First-principles data

Crystal	Symmetry	Theory	E_inv (G0W0, negative for inverted bands) [eV]	G0W0 class margin [eV]
SnGe₂As₃	No. 12	G0W0 from HSE06 with spin-orbit coupling	0.71	0.71
Ga₈SbAs₇	No. 216	G0W0 from HSE06 with spin-orbit coupling	1.06	1.06
SbAs3Te6	P21/m	G0W0 from HSE06 with spin-orbit coupling	0.66	0.66
Ga₂SiTe	No. 122	G0W0 from HSE06 with spin-orbit coupling	1.70	1.70
Hg₂SnSiAs₄	No. 82	G0W0 from HSE06 with spin-orbit coupling	-0.17	0.12
ZrAsTe	No. 71	G0W0 from HSE06 with spin-orbit coupling	-1.82	1.81